Computed values

crystalline VWN2 on amorphous Al2O3 / r2SCAN with HSE06 band edges (remark: a learned potential made the glass; doubtful) / p-type Schottky barrier height: 4.643 eV